DFT results

With r2SCAN+rVV10, we obtain for C2H8N8O6 (space group P-1) a formation energy per atom of -0.2 eV/atom.
With r2SCAN, we obtain for AgAu4Cu7 (space group C2/m) an unscreened plasma energy of the conduction electrons of 6.43 eV, a lowest bare plasma energy over all polarisations of 5.94 eV, a plasmonic figure of merit −ε′/ε″ at 633 nm of 1.1, a fraction of incident sunlight absorbed by an opaque specimen of 24 %, a visible light transmittance of a 10 nm film of 36 % and a hyperbolic bandwidth of 0.00 eV.
With r2SCAN, we obtain for Ge4Ni4Sr (space group I4/m) a color coordinate L* of 80, a redness (a*) of -1, a CIE b* of 6 and a metric chroma C*ab of 7.
With r2SCAN+rVV10, we obtain for Br2ClNa3 (space group Immm) a volume of 24 Å3/atom.
With r2SCAN shifted to the HSE06 gap, we obtain for LaO3PdRb (space group C2/m) a RI (long-wavelength limit) of 2.14, a high-frequency dielectric constant ε∞ of 4.58, a 589 nm refractive index of 2.24, a birefringence Δn at long wavelengths of 0.279, a birefringence at 589 nm of 0.376 and a lowest photon energy with direct absorption coefficient α_dir ≥ 1 μm⁻¹ of 3.27 eV.
With r2SCAN, we obtain for Ca5FGe3 (space group I4/mcm) a DOS(EF) of 0.41 per eV per atom.
Calculations on nickel trifluoride (NiF3) (space group P2/m) with r2SCAN+U+rVV10 yield an effective mass of electrons in the layer plane of 4.1 m0, an electron DOS effective mass of 7.3 m0, an effective density of states for electrons at T = 300 K of 5e+20 cm⁻³, an E(next same-spin CB) − E(lowest CB) of 1.59 eV, an energy of the opposite-spin conduction band minimum above the CBM of 0.01 eV and a hole eff. mass of 7.6 m0.
Calculations on CoSn3Y (space group I4mm) with r2SCAN yield a K0 of 76 GPa.